Calculated properties

[r2SCAN] Si-site W at the coincidence heterointerface of CoSi2(111) (Si termination) with Si3N4(0001) (β phase), substituting at the most open Si lattice site, areal density one solute per 0.49 nm², 4:1 cell matching, rotation angle 0°, Si3N4 in-plane strains of -1.2% and -1.2% (remark: not checked against measurements; an idealized interface, with no sites tried inside the Si3N4): energy of the segregated solute minus that of the solute on a substitutional site in bulk CoSi2 = -0.13 eV
[r2SCAN] amorphous indium gallium zinc oxide with an atomic ratio of In:Ga:Zn = 1:3:2, O atom (bonded to 2 Ga at 1.83 to 1.84 Å), pristine, quenched model 3 (remark: such values missed their lab check; a learned potential made the glass): nuclear quadrupole coupling constant C_Q of ¹⁷O = 4.41 MHz, ηQ = 0.77
[r2SCAN with HSE06 band edges] t-ZrO2, Na interstitial, μi = μi(pure element) for every species (remark: a lower state may be missing; not checked against measurements): defect formation energy at mid-gap = 1.11 eV, favoured charge state with the Fermi energy at the middle of the band gap = 1 e
[PBE0-D3(BJ)//ωB97X-D3(BJ)] gas-phase dissociative ionization e⁻ + GaCl(NMe3) → Ga(NMe3)⁺ + Cl + 2 e⁻ (remark: not checked against measurements): thermodynamic threshold energy at 0 K = 9.53 eV
[r2SCAN ΔSCF on r2SCAN+rVV10 geometries] dried a-SiO2 with strained, exposed Si atoms and 1.4 free OH groups per nm², C atom (bonded to O and 2 C) of intact adsorbed acetone, areal coverage of 0.69 per square nanometer (remark: its lab check passed, but had no case like this; one small patch, and a learned potential made the glass; the surface is metastable, as it has a lower form; at best metastable, as a reacted form is lower; less sure, as electrons probably drifted into a level that the hole pulls down): C 1s core-electron binding energy (CEBE) from the adsorbate-free substrate's vacuum level on a scale anchored to one measured line = 294.81 eV
[RPBE + defect scattering theory] CoSi2 (Fm-3m, #225), Si vacancy (remark: not checked against measurements): residual resistivity per atomic percent in the dilute limit = 19.5 μΩ cm per at.%
[RPBE] diffusion of the Rh vacancy along the Σ5 (310)[001] symmetric tilt grain boundary in CsCl-type RhAl (remark: not checked against measurements): E_segr vs the same defect in bulk RhAl (<0 = bound) = -0.25 eV
[r2SCAN] wurtzite Al0.67Sc0.33N with Ca on 2.08% of the cation sites and Si on 2.08% of the cation sites, stress-free, one quasi-random Al30Sc16SiCaN48 cell: stiffened longitudinal acoustic velocity along c = 8.80 km/s
[HSE06] wurtzite GaN, Ga-site Pt, μ_tot(q = +2) = 1 μB, μ_tot(q = +1) = 2 μB (remark: such energies were too low in their lab check): vertical transition energy for radiative electron capture, initial charge state +2 = 2.25 eV, vertical photoionisation energy for hole release from charge state +2 = 0.97 eV
[LDA] In-doped zinc-blende AlN (4.17% of cations replaced), zero pressure, one Al46In2N48 SQS (remark: not checked against measurements): relative energy (wurtzite phase = 0) = 40.2 meV per formula unit
[rev-vdW-DF2] sublimation Zr2(C8H13O3)2(OiPr)6(s) → Zr2(C8H13O3)2(OiPr)6(g) (C8H13O3 has SMILES CC([O-])=CC(=O)OC(C)(C)C), molecular solid crystallizing in P-1, primitive cell containing 2 formula units (remark: this method missed its lab check on differences between like compounds; this functional's sublimation energies depend on the pseudopotentials): vibrationless sublimation energy Δ_subE at 0 K = 184.5 kJ/mol, molar enthalpy of sublimation at T = 298 K = 181.5 kJ/mol, negative of the intermolecular lattice energy = 190.7 kJ/mol, molecular relaxation energy (gas-phase minimum minus isolated molecule at its crystal geometry) = -6.3 kJ/mol
[rev-vdW-DF2] splitting of Al(CH3)2* into co-products Al(CH3)* and CH3* on the (321) face of molybdenum (remark: this method missed its lab check): forward activation barrier from the adsorbed reactant = 0.05 eV
[CCSD(T)//PBE0-D3(BJ)] gas-phase reaction In(iPr)Cl2 → InHCl2 + propene (remark: not checked against measurements): Δ‡H at 298 K (one step) = 208.3 kJ/mol
[BEEF-vdW on rescaled rev-vdW-DF2 geometries] substitutional N on one Si site 3.1 Å below the Si-terminated PtSi(011) surface, cell edges b₀ < a₀ < c₀, N sits off the site in the optimized structure (remark: the same calculation in rev-vdW-DF2 missed its lab check on pure metals; a host atom moved far off its site; metastable, as the impurity lies lower away from the site): ΔE for host + NH3(g) → host with N in place of one Si + 3/2 H2(g) + Si(s) = 3.16 eV
[ωB97X-D3(BJ)] gaseous La(SiH3)3, name: tris(silyl)lanthanum: smallest lanthanum–silicon internuclear separation (central atom to ligand) = 2.850 Å, longest La(center)–Si(ligand) distance = 2.987 Å, minimum bond angle θ(Si–La–Si) = 117 °, largest Si–La–Si bond angle = 119 °
[harmonic transition-state theory on RPBE//rev-vdW-DF2] PH3_ads → PH2_ads + H_ads on aluminum-terminated theta-phase CuAl2(001): lg(k_fwd/s⁻¹) at 200 °C = 6.9, lg(k_fwd/s⁻¹) at 300 °C = 7.9, lg(k_fwd/s⁻¹) at 400 °C = 8.5, log10 of the reverse rate constant in s⁻¹ at 300 °C, per site at unit coverages = 4.6, log10 of the reaction probability per gas-surface collision at 300 °C = -6.2
[HSE06 on r2SCAN geometries] amorphous In-Ga-Zn oxide (In:Ga:Zn = 3:1:2), O atom (bonded to 1 In, 1 Ga and 2 Zn at 1.87 to 2.17 Å), defect-free, quenched sample 3 (remark: such values missed their lab check; a learned potential made the glass): nuclear quadrupole coupling constant C_Q of ¹⁷O = 2.58 MHz
[PBEsol (partly with r2SCAN force constants) + T-matrix and Boltzmann transport] diamond cubic Si (Fd-3m), Mo on Si's site, neutral, 2 unpaired electrons, 1e20 defects/cm³ (remark: the same calculation in r2SCAN missed its lab check; leaves out scattering by the defect's spin or reorientation; from a small supercell, whose images affect the defect strongly): drop in κ_lat at T = 300 K = 56 %, increase in inverse thermal conductivity at 300 K = 9.6 m K/kW
[RPBE ΔSCF on r2SCAN+rVV10 geometries] bare W(110) slab, O atom (in C2H5O; bonded to C, and to W of the surface) of reacted Si(OEt)4 (split into C6H15O3Si (on W) and C2H5O (on W)), areal coverage of 0.88 per square nanometer (remark: its lab check passed, but had no case like this; other products may be lower): O 1s binding energy (referenced to the Fermi level, calibrated to one measured line) = 531.08 eV
[RPBE] TiN (Fm-3m, #225), under (001)[110] shear, all other stress components relaxed (remark: not checked against measurements): engineering shear strain γm corresponding to the stress maximum = 28 %
[transition-state theory on r2SCAN+rVV10] amorphous Si3N4 film surface with NH2 and NH site densities of 4.3 and 4.3 nm⁻², respectively, BCl3 adsorbed, 1.16 nm² periodic slab model (remark: not checked against measurements; includes a surface proton's move; one patch of a glass that a learned potential made; the slab has a lower form): Arrhenius E_des for intact molecular desorption at 250 °C = 1.68 eV, log10 of the pre-exponential for desorption of the adsorbed molecule without reaction, in s⁻¹, at 250 °C = 17.4, base-10 logarithm of the rate constant for desorption of the intact molecule in s⁻¹ at 150 °C = -2.6, base-10 logarithm of the rate constant for desorption of the intact molecule in s⁻¹ at 250 °C = 1.2, base-10 logarithm of the rate constant for desorption of the intact molecule in s⁻¹ at 350 °C = 3.8, base-10 logarithm of the rate constant for desorption of the intact molecule in s⁻¹ at 450 °C = 5.7
[PBE0-D3(BJ)//ωB97X-D3(BJ)] the gas-phase dissociative ionization e⁻ + Si(CH2SiMe3)Cl3 → Si(CH2SiMe3)Cl2⁺ + Cl + 2 e⁻ (remark: not checked against measurements): thermodynamic threshold energy at 0 K = 11.39 eV
[ωB97M-V//ωB97X-D3(BJ)] gaseous GeCl(SMe2), name: chloro(dimethyl sulfide)germanium (remark: not checked against measurements): adiabatic IP = 6.24 eV
[transition-state theory on PBE0-D3(BJ)] gas-phase reaction Si(vinyl)4 → SiH(vinyl)3 + C2H2 (remark: not checked against measurements): log10[k∞(200 °C)/s⁻¹] = -27.8, log10[k∞(300 °C)/s⁻¹] = -20.6, log10[k∞(400 °C)/s⁻¹] = -15.5
[HSE06 on r2SCAN geometries] amorphous ternary oxide containing indium and zinc in a mole ratio of 1 to 5, O atom (bonded to 2 In and 2 Zn at 1.92 to 2.20 Å), pristine, quenched model 1 (remark: such values missed their lab check; a learned potential made the glass): nuclear quadrupole coupling constant C_Q of ¹⁷O = -2.97 MHz
[RPBE//rev-vdW-DF2] Co(0001): N2* → 2 N*: forward activation barrier from the adsorbed reactant = 2.19 eV, transition-state energy relative to the gas-phase reactant = 2.07 eV
[one-shot HSE06 on r2SCAN+rVV10 orbitals and geometries] a free-standing (100) film of 6 cation layers cut from β (C2/m) Ga2O3, indexed on a 12.2 × 3.0 × 5.8 Å cell, 2×1 cell, with 1 H2O taken up on each face per 35 Å² cell (remark: this method missed its lab check; sensitive to the arrangement of H; the k-mesh can miss a band edge): ionization energy from the bulk VBM averaged over both surfaces = 7.39 eV
[ωB97X-D3(BJ)] gaseous IrCp(CO), name: carbonyl(cyclopentadienyl)iridium (remark: a ground state's spin is unsure): ZPVE = 2.525 eV
[r2SCAN] diffusion of the Ti vacancy along the (011) twin boundary in C54 TiSi2, with a the shortest axis and c the longest (remark: not checked against measurements): E_segr vs the same defect in bulk TiSi2 (<0 = bound) = -0.45 eV
[HSE06] zinc-blende GaAs, As-site B (remark: spin-orbit coupling matters here, and is left out; may be too deep): double acceptor level (1-/2-) above Ev = 0.41 eV, double acceptor level (1-/2-) below Ec = 0.94 eV [experiment: GaAs (F-43m): defect level above the valence band 78 meV (for B, double acceptor, first level, B on As site), defect level above the valence band 203 meV (for B, double acceptor, second level, B on As site)]
[scalar-relativistic CCSD(T)] neutral F atom interacting with a neutral Ne atom in vacuum, lowest-lying state found, measured from the free-atom dissociation limit (remark: not checked against measurements): interaction energy at a separation of 0.3 Å = 961.6 eV, interaction energy at a separation of 0.35 Å = 664.8 eV, interaction energy at a separation of 0.4 Å = 467.9 eV, interaction energy at a separation of 0.45 Å = 333.6 eV, interaction energy at a separation of 0.5 Å = 240.5 eV, interaction energy at a separation of 0.6 Å = 130.0 eV
[LC-ωPBE-D3(BJ)/SMD//B3LYP-D4] aqueous cleavage of the Sn-O bond of Sn(OH)3-OGa(OH)2(H2O) (a cluster model of an oxide of In, Ga, Zn or Sn, such as IGZO or ITO) by HF, 3 additional explicit H₂O, etchant at 1 mol L⁻¹, path starting with binding of the new group at the metal center (remark: this method missed its lab check; includes the metal's uptake of water; the metal may hold too few waters; forms with a further bridge, which can be much lower, were left out): ΔG of the reactant complex vs. separated reactants (25 °C) = -61.2 kJ/mol, relative Gibbs energy of TS1 (Sn-F formation, 25 °C, separated reactants taken as zero) = -20.0 kJ/mol, G_rel of the intermediate after coordination of a new non-water ligand to the metal and before bond cleavage (25 °C, reference: separated reactants) = -91.1 kJ/mol, G_rel(TS2) at 25 °C (Sn–O bond rupture, isolated reactants = 0) = -35.5 kJ/mol, Gibbs free energy of the product complex relative to the separated reactants at 25 °C = -79.1 kJ/mol